Computed values

SiSeS [Pccm] was studied in LDA (remark: doubtful: it includes the strain energy of another functional's geometry), where its energy per atom referenced to the Pbcm-ordered phase with 33% unlike pairs equals 6.142 meV/atom.